Simulation summary

* La2MoO6 (I41/acd), interstitial H: r²SCAN with HSE06 band edges number of singly occupied orbitals in the +1 charge state 0.00, number of singly occupied orbitals in the 0 charge state 1, number of singly occupied orbitals in the -1 charge state 0.00
* AgGeTaO5 (110) surface (C2/c), outermost layer O, subsurface AgGe, from the bulk band edges: HSE VBM depth below vacuum 7.55 eV
* Ti2SnO6 (P-31m), F on O's site, in the growth that favours it most: r²SCAN with HSE06 band edges formation energy (E_F = E_g/2) -1.12 eV
* YRu3Si2 (yttrium ruthenium silicide) (P6/mmm), (10-10) face, outermost layer Si, subsurface 2 Ru and, on the other side, outermost layer YRu, subsurface Si: r²SCAN γ_avg 2.14 J m-2, mean direction-averaged surface stress (tensile positive) 1.4 N/m
* NdBi2O4I (P4/mmm), H(i) center: r²SCAN with HSE06 band edges (remark: 4f levels left out) (0/+) thermodynamic transition level above the valence band edge 2.04 eV, (0/+) thermodynamic transition level below the conduction band edge 0.00 eV
* CsLiCN2 (P2/c), H(i) center: HSE (-/+) thermodynamic transition level above the valence band edge 2.27 eV, (-/+) thermodynamic transition level below the conduction band edge 1.75 eV
* Ni-Ga compound NiGa5 (I4/mcm), (001) face, outermost layer 2 Ga, subsurface Ni: r²SCAN work function φ 4.32 eV
* Ni-Zn-Al compound Ni5Zn2Al (I4/mmm), (114) face, outermost layer Ni5Zn2Al, subsurface Ni5Zn2Al: r²SCAN mean of the two principal surface stresses (tension positive) 3.3 N/m